Si self-diffusion along the Σ5 (001) twist grain boundary in diamond-cubic Si, net charge 0 e
functional: HSE06
remark: not checked against measurements
migration barrier of the Si vacancy (along [310]): 2.02 eV
migration barrier of the Si vacancy (along [-130]): 2.02 eV
migration barrier of the Si self-interstitial (along [310]): 1.04 eV
migration barrier of the Si self-interstitial (along [-130]): 1.26 eV